DD-PBE0 on HSE06 geometries predicts that the zirconium-zirconium pair (Zr(Al)–Zr(Al)) in wurtzite AlN (P63mc) (charge -1, spin 1/2, about Cs symmetry, nucleus: Al with 4 N at 1.80 to 1.92 Å, 3.2 Å from the atom with the most spin, mean of 2 alike) has a ²⁷Al CQ of -5.01 MHz and a ∫(ρ↑ − ρ↓) dV over the atom's Voronoi cell of 0.007 electrons. DD-PBE0 on HSE06 geometries predicts that the hafnium-fluorine pair (Hf(Al)–F(O)) in theta-Al2O3 (charge -1, spin 1/2, on the O site with 3 Al at a mean 1.83 Å and the Al site with 6 O at a mean 1.93 Å, about C1 symmetry, nucleus: Al with 6 O at 1.85 to 1.98 Å, 3.15 Å from the atom with the most spin) has a ²⁷Al CQ of -1.75 MHz and a ∫(ρ↑ − ρ↓) dV over the atom's Voronoi cell of 0.005 electrons.